OFR2 run on Cd2Sc3Ag (No. 123) finished: cell volume per atom = 20.7 Å^3/atom
DFT-r2SCAN run on TaMnB4 (No. 191), cobalt-for-manganese substitution (Co(Mn)), 1 in every 8 substituted (remark: doubtful: it includes the strain energy of another functional's geometry) finished: energy of substitution = 1.49 eV
MACE-MPA-0 (machine-learned potential) run on Fe5Ir4 (No. 139) (remark: not the ground state) finished: elastic modulus C44 = 145.8 GPa, Voigt-Reuss-Hill Poisson ratio ν_VRH = 0.273, vL (polycrystal) = 4.765 km/s, speed of sound (shear waves, polycrystal) = 2.662 km/s, θD from elastic constants = 374.6 K
r²SCAN+SOC run on TaIrRhZn (I-4m2) finished: DOS within ~0.4 eV of EF = 0.290 states/eV per atom
vdW-DF3-opt1 run on Hf2TiSiC4(11-20) surface (No. 156), 8.5 Å slab finished: calculated band gap Eg = 0.74 eV
optB88-vdW run on FePdNi6 (No. 187), platinum-for-nickel substitution (Pt(Ni)) (site 1 of 2), 1 in every 18 substituted finished: DOS within ~0.4 eV of EF = 1.289 states/eV per atom, spin polarisation near the Fermi level = -59.34 %, total magnetization of the cell = 20.18 μ_B, largest on-site spin moment = 2.882 μ_B
DFT-HSE06 run on BaLa2RuO6 (No. 148) finished: calculated HOMO-LUMO gap = 2.131 eV, largest on-site spin moment = 1.629 μ_B
DFT-PBEsol run on SiC (Amm2), neutral Si-on-C antisite (next to 2 C), 48-atom cell, C-rich finished: defect formation energy = -0.64 eV